formula; space group; system; functional; calculated gap between the highest occupied and lowest unoccupied levels [eV]
SnCSi; P3m1; In substituting for Sn (4-fold site), 1 in 8; PBEsol; 0.000